First-principles data

| Compound | Space group | Theory | Remark | Total magnetic moment per atom [μB per atom] |
|---|---|---|---|---|
| Mo1 O5 Si1 Sr1 | #15 | r2SCAN+U | - | 0.00 |
| F1 N1 Th1 | #166 | r2SCAN+rVV10 | - | 0.00 |
| C2 P1 Ta3 | #194 | r2SCAN meta-GGA | - | 0.00 |
| ZnInON | P3m1 | r2SCAN meta-GGA | - | 0.00 |
| F1 O3 Sc1 Sr2 | #129 | r2SCAN+rVV10 | - | 0.00 |
| CsBrCl2 | Pnma | r2SCAN+rVV10 | - | 0.00 |
| lead copper bromide PbCu2Br6 | #4 | r2SCAN+rVV10 | - | 0.00 |
| Al1 Sb1 Sr1 Te4 | #4 | r2SCAN meta-GGA | - | 0.00 |
| NaMnPO4·H2O | #4 | r2SCAN+U+rVV10 | - | 0.00 |
| iron osmium oxide Fe2OsO6 | #162 | r2SCAN+U | - | 0.89 |
| titanium tantalum carbide Ti2TaC2 | #12 | DFT (PBE) | - | 0.00 |
| barium iron titanium oxide Ba4Fe3TiO12 | #8 | r2SCANh | - | 0.00 |
| LaIr3PtBe4 intermetallic | #107 | r2SCAN meta-GGA | - | 0.00 |
| strontium lanthanum tantalum oxide Sr2LaTaO6 | #148 | HSE06 hybrid DFT | - | 0.00 |
| TmMg5Ir4 | P4/m | r2SCAN meta-GGA | 4f moments left out | 0.00 |
| orthorhombic BaSi2 | Pnma | r2SCAN+rVV10 | - | 0.00 |